DFT results

Q: What does transition-state theory on rev-vdW-DF2//r²SCAN+rVV10 give for the reaction O-[C3H9Si]* + MoO2Cl2 → O-MoO2Cl* + [C3H9Si]Cl at a full inhibitor layer of (diethylamino)trimethylsilane (bound by SiMe3(NEt2) + H* → SiC3H9* + C4H11N; 2.8 per nm²), less one molecule per cell, on amorphous SiO2 surface with an OH density of 4.1 nm⁻² (surface cell area 1.45 nm², p = 10 Pa) (remark: not checked against measurements; one patch of a glass that a learned potential made; the slab has a lower form; with estimated vibrations)?
A: The decadic logarithm of the rate coefficient in s⁻¹ for reaction out of the adsorbed state at 400 °C is 1.2.

Q: What does transition-state theory on rev-vdW-DF2//r²SCAN+rVV10 give for the reaction Ru(tmm)(CO)3 → Ru(tmm)(CO)2* + CO* (Ru(tmm)(CO)3 = tricarbonyl(trimethylenemethane)ruthenium) at a full inhibitor layer of pyridine (bound by pyridine → C5H4N* + ½ H2; 4.7 per nm²), less one molecule per cell, on clean tungsten (110) surface (surface cell area 1.48 nm², p = 10 Pa) (remark: not checked against measurements; from a constrained structure, not a true saddle; with estimated vibrations)?
A: The decadic logarithm of the rate coefficient in s⁻¹ for reaction out of the adsorbed state at 250 °C is -7.3.

Q: What does transition-state theory on ωB97M-V//r²SCAN+rVV10 give for the reaction N-[C2H6ClSi]* + Hf(NMe2)4 → N-Hf(NMe2)3* + [C2H6ClSi]NMe2 (Hf(NMe2)4 = tetrakis(dimethylamido)hafnium) at a full inhibitor layer of dichlorodimethylsilane (bound by SiMe2Cl2 + H* → SiC2H6Cl* + HCl; 2.6 per nm²) on amorphous Si3N4 with 4.3 NH2 and 4.3 NH per nm² (1.16 nm² cell, gas at 10 Pa) (remark: not checked against measurements; from a constrained structure, not a true saddle; its edge-sharing tetrahedra may be unusually reactive; one patch of a glass that a learned potential made; the slab has a lower form; with estimated vibrations)?
A: The decadic logarithm of the rate coefficient in s⁻¹ for reaction out of the adsorbed state at 250 °C is -34.6.

Q: What does transition-state theory on optB88-vdW//r²SCAN+rVV10 give for the reaction AlMe3 → C3H8Al* + H* (by C-H scission; AlMe3 = trimethylaluminium) at a full inhibitor layer of acetic acid (bound by AcOH → C2H3O2* + ½ H2; 7.6 per nm²) on clean ruthenium (0001) surface (surface cell area 1.57 nm², p = 10 Pa) (remark: not checked against measurements; from a constrained structure, not a true saddle; the inhibitors move aside, over an unknown barrier; with estimated vibrations)?
A: The decadic logarithm of the rate coefficient in s⁻¹ for reaction out of the adsorbed state at 250 °C is -18.8.